crystal; system; method; remark; result
α-cristobalite SiO2(101) with 4.9 single silanols per nm²; "reaction O-SiH2(NEt2)* + O → O-SiH(NEt2)* + OH (hydrogen abstraction by a radical; following O-H* + SiH2(NEt2)2 → O-SiH2(NEt2)* + HNEt2; the grafted Si is bonded to one O of the surface), 1.63 nm² cell"; r2SCAN+rVV10; the saddle may be that of another motion; "Bader charge of the reacting Si atom at the transition state 3.05 e; Bader charge of the reacting H atom at the transition state -0.68 e; Bader charge of the reacting O atom at the transition state -0.05 e"
β-Si3N4(0001) with Si-H and NH surface densities of 6.0 and 6.0 nm⁻²; reaction RuO4 → RuO4(H)* (in which the surface's Si-H bond parts, with what it took from the surface in brackets), 1.50 nm² cell; r2SCAN+rVV10; -; "Bader charge of the reacting Si atom at the transition state 3.02 e; Bader charge of the reacting H atom at the transition state -0.28 e"